| Formula | Symmetry | Theory | Result |
|---|---|---|---|
| Mn2Sb2O7 | Fd-3m | r2SCAN+U | shear modulus G 97 GPa; Young's modulus (Y) 246 GPa |
| VFeP | Pnma | DFT-r2SCAN | shear modulus G 138 GPa; Young's modulus (Y) 345 GPa |
| MgV3Si2O8 | Cmcm | r2SCAN+U | cell volume per atom 9.8 Å3/atom |
| CsBaAs | F-43m | DFT-HSE06 | computed bandgap energy 1.28 eV |